DFT results

Crystal & Symmetry & System & Functional & Result \\
\hline
La$_{2}$AsSb & No. 194 & - & DFT (PBEsol) & density of states within about 0.4 eV of the Fermi level 0.323 states/eV per atom \\
BiNi$_{2}$ZrSc$_{4}$ & No. 69 & Sn$_\text{Bi}$ center, 1 of 4 replaced & r2SCAN+SOC & density of states within about 0.4 eV of the Fermi level 0.965 states/eV per atom \\
AuY$_{4}$AsSe$_{2}$ & No. 10 & - & HSE12s & density of states within about 0.4 eV of the Fermi level 0.472 states/eV per atom \\
Ti$_{7}$TaN$_{4}$ & No. 74 & middle pair & DFT (PBEsol) & density of states within about 0.4 eV of the Fermi level 0.482 states/eV per atom \\
Zn$_{2}$CuPd & No. 123 & Vac$_\text{Pd}$ (q = 0) center, 32-atom supercell & DFT (PBEsol) & density of states within about 0.4 eV of the Fermi level 0.314 states/eV per atom \\
NiCo & No. 166 & Cu$_\text{Co}$ center, x_Cu = 5.56% & DFT (PBEsol) & density of states within about 0.4 eV of the Fermi level 1.178 states/eV per atom; spin polarisation near the Fermi level -62.78 %; net spin moment of the cell 39.26 μB; largest spin moment on one atom 1.688 μB \\
NbTi$_{5}$CN$_{5}$ & No. 156 & Vac$_\text{C}$ (q = 0) center, 48-atom supercell & r2SCAN meta-GGA & density of states within about 0.4 eV of the Fermi level 0.384 states/eV per atom \\
MoAl5 & R-3c & - & DFT (PBEsol) & density of states within about 0.4 eV of the Fermi level 0.270 states/eV per atom \\
Mg2VIn3S8 & R-3m & neutral Mg-on-In antisite, 28-atom cell & DFT-LDA & density of states within about 0.4 eV of the Fermi level 0.270 states/eV per atom; spin polarisation near the Fermi level 97.53 %; net spin moment of the cell 3 μB; largest spin moment on one atom 1.780 μB \\
Hf3Cu2Zn3 & P-62m & neutral Xe interstitial, 24-atom cell & r2SCAN+SOC & density of states within about 0.4 eV of the Fermi level 0.547 states/eV per atom \\
Ca$_{4}$Sr$_{2}$Ba & No. 156 & Sr$_\text{Ba}$ (q = 0) center, 28-atom supercell & vdW-DF3-opt2 & density of states within about 0.4 eV of the Fermi level 1.459 states/eV per atom \\
TaWGe & P31m & Zr substituting for Ta, 1 in 9 & rev-vdW-DF2 & density of states within about 0.4 eV of the Fermi level 0.463 states/eV per atom \\
shandite-type Tl$_{2}$Pd$_{3}$S$_{2}$ & - & - & MVS & density of states within about 0.4 eV of the Fermi level 0.489 states/eV per atom \\
Sc3Zn4Sn2 & P-62m & - & HSE06 hybrid DFT & density of states within about 0.4 eV of the Fermi level 0.335 states/eV per atom; shear modulus (Hill average) 54.66 GPa; Young's modulus (Hill average) 134.0 GPa; elastic constant C11 141.2 GPa; elastic constant C12 46.19 GPa; elastic constant C13 54.99 GPa \\
AlCoSi & No. 11 & - & HISS & density of states within about 0.4 eV of the Fermi level 0.296 states/eV per atom \\
In$_{3}$Ti$_{5}$ & No. 193 & N$_\text{i}$ (q = 0) center, 32-atom supercell & r2SCAN+SOC & density of states within about 0.4 eV of the Fermi level 1.035 states/eV per atom \\